First-principles data

Within DFT (r2SCAN), Cu3Ge (Fm-3m) is found to have a net magnetization of 0.00 μB per atom. the copper zinc oxide Cu2ZnO4 (I41/a) was studied in r²SCAN+U, where its cell volume per atom equals 9.7 Å3/atom. Within r²SCAN+rVV10, CuMgHg2GaTe5 (C2221) is found to have a cell volume per atom of 31.2 Å3/atom. silver tetrabromomercurate(II) (Ag2HgBr4) (Cmmm) was studied in r²SCAN+rVV10, where its ΔHf equals -0.47 eV atom⁻¹.